{"compound": "Pd3PtNi6", "space_group": "Pm", "system": "Pm order with 54% unlike pairs", "method": "HSE", "density of states within about 0.4 eV of the Fermi energy [states/eV per atom]": 0.287, "near-EF spin polarization [%]": -22.85, "highest spin magnetic moment among all atomic sites [Bohr magnetons]": 1.319}
{"compound": "SnTiH₆", "space_group": "#225", "method": "DFT-LDA", "remark": "without LO-TO splitting", "highest Γ-point phonon frequency [cm-1]": 1674}
{"compound": "HgGa₄As₄Se", "space_group": "#160", "method": "PET-MAD-S 1.6+D3(BJ) (machine-learned potential)", "atomic volume [Å^3/atom]": 23.6}
{"compound": "Pd₂Ni₃B₂", "space_group": "#12", "method": "PET-OMat-S (machine-learned potential)", "ΔEf [eV atom⁻¹]": -0.22}
{"compound": "wurtzite magnesium telluride", "space_group": "#186", "system": "-1.5% strain applied along the [112̄0] axis", "method": "PET-OMat-S+D3(BJ) (machine-learned potential)", "ΔE vs. the undeformed cell [meV per atom]": 0.779, "uniaxial stress σ (positive in tension) [GPa]": -0.497}
{"compound": "AgCu4AuSn2", "space_group": "Pmm2", "method": "PET-OMat-S (machine-learned potential)", "remark": "without LO-TO splitting", "highest Γ-point phonon frequency [cm-1]": 187}
{"compound": "SrMgAl₄", "space_group": "#191", "method": "GGA-PBEsol", "remark": "without LO-TO splitting", "highest Γ-point phonon frequency [cm-1]": 323}
{"compound": "LiVPb₂O₆", "space_group": "#146", "method": "HSE", "calculated bandgap [eV]": 1.28}
{"compound": "CaLaCo₄As₄", "space_group": "#123", "method": "PBEsol+DMFT", "largest long-lived d-shell local moment in the paramagnetic state [Bohr magnetons]": 0.448, "largest instantaneous d-shell magnetic moment [Bohr magnetons]": 1.432, "quasi-particle mass in units of the bare band mass": 1.749}
{"compound": "InTe", "system": "sheet", "method": "DFT-LDA", "electron affinity χ [eV]": 3.98}
{"compound": "HgMgSeTe", "space_group": "#31", "method": "r²SCAN", "atomic volume [Å^3/atom]": 30.8}
{"compound": "ZrFeNi₆", "space_group": "#123", "method": "MACE-MPA-0 (machine-learned potential)", "remark": "without LO-TO splitting", "highest Γ-point phonon frequency [cm-1]": 251}
{"compound": "CdSbO2F", "space_group": "P21/m", "system": "-1% uniaxial strain along [010]", "method": "HSE06+D3", "a [angstrom]": 5.422, "lattice parameter b [angstrom]": 3.891, "c-axis length [angstrom]": 7.502, "theoretical density [g/cc]": 6.044, "mean nearest-neighbour distance [angstrom]": 2.062, "d_min(O–first shell) [angstrom]": 1.961}
{"compound": "Ba2LaBiO6", "space_group": "R-3", "method": "TM", "ΔEf [eV atom⁻¹]": -2.53}
{"compound": "tellurium(IV) oxide (TeO₂)", "space_group": "#15", "system": "+1.5% [100]/[010] shear strain", "method": "rev-vdW-DF2", "average electron effective mass [m_0]": 0.46}
{"compound": "silver hydrogen difluoride (AgHF₂)", "space_group": "#194", "system": "biaxially strained by +0.8% in the (0001) plane", "method": "r²SCAN", "ΔE vs. the undeformed cell [meV per atom]": 0.096, "⟨σ∥⟩ (tension positive) [GPa]": 0.143}
{"compound": "Ti₂Ni₃Rh₃", "space_group": "#166", "method": "r²SCAN", "theoretical density [g/cc]": 9.375, "mean nearest-neighbour distance [angstrom]": 2.613, "a [angstrom]": 5.292, "c-axis length [angstrom]": 12.72, "average Ni-site bond length (12 nearest neighbors) [angstrom]": 2.630}
{"compound": "V₆MnCo", "space_group": "#65", "system": "pressurized to 5 GPa", "method": "r²SCAN", "maximum first-shell V–neighbour separation r_max [angstrom]": 2.939, "(V − V0)/V0 [%]": -2.127}
{"compound": "Ca₂ScAgS₄", "space_group": "#10", "method": "r²SCAN", "directional harmonic mean hole mass ⟨1/mh*⟩⁻¹ [m_0]": 0.605}
{"compound": "Co₆Ga₅Al", "space_group": "#65", "method": "HSE", "calculated bandgap [eV]": 0.00}
{"compound": "KHf₂PbSe₆", "space_group": "#15", "method": "r²SCAN", "calculated bandgap [eV]": 0.00}
{"compound": "Cd2Sn2STe3", "space_group": "P4mm", "method": "DFT-LDA", "remark": "doubtful: it includes the strain energy of another functional's geometry", "ΔEf [eV atom⁻¹]": -0.26}
{"compound": "strontium pyroniobate (Sr₂Nb₂O₇)", "space_group": "#36", "system": "-2% strain applied along the [100] axis", "observed": "unstrained Sr2Nb2O7 (layered perovskite, Cmc21): band gap = 3.9 eV", "method": "HSE", "calculated bandgap [eV]": 4.33}
{"compound": "Zr₂TiCo₂Si₃", "space_group": "#36", "system": "biaxially strained by +2% in the (001) plane", "method": "GGA-PBEsol", "atomic volume [Å^3/atom]": 14.9}